Simulation summary

aluminium arsenide, (112̄0) slab, around 9 angstroms thick, outermost arsenic swapped out for antimony by GGA-PBE -> average DOS within approximately ±0.2 eV of the Fermi level 0.269 states/eV per atom
TaPt₃ (#59) by r²SCAN -> average DOS within approximately ±0.2 eV of the Fermi level 0.510 states/eV per atom
YGa2 (P6/mmm), (11-20) surface, 10.6 Å film by GGA-PBE (remark: doubtful) -> average DOS within approximately ±0.2 eV of the Fermi level 0.717 states/eV per atom
elemental lead, (0001) slab, around 12 angstroms thick, outermost lead swapped out for lithium by PW91 (remark: doubtful) -> average DOS within approximately ±0.2 eV of the Fermi level 0.643 states/eV per atom
Li₂AuP (#194) by GGA-PBE -> average DOS within approximately ±0.2 eV of the Fermi level 0.076 states/eV per atom, isotropic shear modulus μ (Hill approximation) 28.40 GPa, Young's modulus (Voigt–Reuss–Hill average) 73.70 GPa, single-crystal elastic constant C11 135.2 GPa, single-crystal elastic constant C12 81.88 GPa, single-crystal elastic constant C13 15.02 GPa
ordered CuIn₀.₅Al₁.₅(110) surface (#42), 6.5-Å-thick slab by GGA-PBE (remark: doubtful) -> average DOS within approximately ±0.2 eV of the Fermi level 0.304 states/eV per atom
MoReS₄ (#6) by r2SCAN+rVV10 -> average DOS within approximately ±0.2 eV of the Fermi level 0.500 states/eV per atom
PtNiAl₂ (#139) by r²SCAN -> average DOS within approximately ±0.2 eV of the Fermi level 0.398 states/eV per atom
ZrSnSe₄ (#12) by vdW-DF-cx -> average DOS within approximately ±0.2 eV of the Fermi level 0.256 states/eV per atom
TiGeSi(010) surface (#43), 10.8-Å-thick slab by GGA-PBEsol -> average DOS within approximately ±0.2 eV of the Fermi level 0.664 states/eV per atom
AgCd (#221) by r²SCAN -> average DOS within approximately ±0.2 eV of the Fermi level 0.241 states/eV per atom, average band velocity magnitude at E_F 16.11 10⁵ m/s
Fe3Sn (P63/mmc), (0001) surface, 6.4 Å film by GGA-PBEsol (remark: doubtful) -> average DOS within approximately ±0.2 eV of the Fermi level 0.624 states/eV per atom, spin polarization near E_F -17.10 %